Computed values

Compound, Symmetry, System, Method, Result, lab value
K3CrF6, Fm-3m, -, PBE+U, unit cell dimension a 8.906 angstrom, "a = 8.54 Å (cubic, X-ray powder diffraction)"
NiPd, "P-6m2, No. 187", spins antiparallel between neighbouring (0001) planes, DFT (PBE), unit cell dimension a 2.686 angstrom; cell parameter along the c axis 4.294 angstrom; calculated density 10.22 g/cm³; average nearest-neighbor distance 2.648 angstrom, -
Mo4Ru, "I4/mmm, No. 139", 4.5 GPa, DFT (PBE), unit cell dimension a 2.695 angstrom; cell parameter along the c axis 21.19 angstrom; calculated density 10.46 g/cm³; average nearest-neighbor distance 2.695 angstrom; smallest first-neighbour distance of ruthenium 2.695 angstrom; maximum first-shell Ru–neighbour separation r_max 2.709 angstrom, -
CdSSeZn, "Pmm2, No. 25", "ε_[010] = +2.4%, uniaxial", DFT (PBEsol), unit cell dimension a 4.005 angstrom; b-axis length 4.151 angstrom; cell parameter along the c axis 5.691 angstrom; calculated density 5.069 g/cm³; average nearest-neighbor distance 2.426 angstrom; smallest first-neighbour distance of zinc 2.357 angstrom, -